Calculated properties

At the PBEsol level, orthorhombic LaGe (lanthanum monogermanide) (space group Pnma) shows a mean linear thermal expansion at 300 K in the full quasi-harmonic approximation by PBEsol of 11.6 10⁻⁶/K and a share of the positive part of the expansion at 300 K that modes with a negative Grüneisen parameter cancel, by PBEsol of 0.00 %.